DFT results

| Crystal | Symmetry | Method | Result |
|---|---|---|---|
| Ba8IrPdPt2 | Cmmm | DFT (r2SCAN) | Pd-site Vzz -3.62 ×10²¹ V/m²; asymmetry parameter η of the Pd EFG tensor 0.43; magnitude of e²qQ/h at the Pd site 57.8 MHz; highest pure quadrupole resonance frequency of palladium 16.8 MHz |
| Cr₂ZnC | P6₃/mmc | DFT (r2SCAN) | heat of formation 0.0 eV per atom |
| KZn(BH₄)₃ | R3 | DFT (r2SCAN) | C15 -0.2 GPa |
| CaBiCr₂O₈ | F222 | hybrid DFT (HSE06) | calculated Eg^dir 1.08 eV |
| Ni6In2C | Fm-3m | DFT (r2SCAN) | mean Bader basin volume V_Bader of Ni 11.5 Å^3; mean Bader basin volume V_Bader of In 14.7 Å^3; mean Bader basin volume V_Bader of C 7.8 Å^3 |
| Ca₂MgSn | Fm3̄m | DFT (r2SCAN) | ε″ (interband, 3 eV) 11; ε″ (interband, 5 eV) 4.3 |
| Ti₂Ni₃CuAl₂ | P3m1 | DFT (r2SCAN) | ε″ (interband, 0.5 eV) 24; ε″ (interband, 0.75 eV) 36; ε″ (interband, 1 eV) 32; ε″ (interband, 1.25 eV) 16; ε″ (interband, 1.5 eV) 13; ε″ (interband, 2 eV) 29 |
| Sr₂AcRuO₆ | P2₁/c | DFT (r2SCAN) | electron occupation of the 2p subshell per oxygen atom 4.9; centre of gravity of the occupied O 2p states with respect to the top of the valence band -2.21 eV |
| AgZrSnS₄ | Imma | hybrid DFT (HSE06) | calculated band gap Eg 0.0 eV |
| Ba₃BiN₂ | Cmcm | hybrid DFT (HSE06) | calculated band gap Eg 1.1 eV |
| LaAu₂As₂ | Cmcm | DFT (r2SCAN) | heat of formation -0.7 eV per atom |
| Rb₂TiI₄Br₂ | C2/m | r2SCAN+rVV10 | Br-site Vzz 17.3 ×10²¹ V/m²; asymmetry parameter η of the Br EFG tensor 0.25; magnitude of e²qQ/h at the Br site 129 MHz; highest pure quadrupole resonance frequency of bromine 65.3 MHz |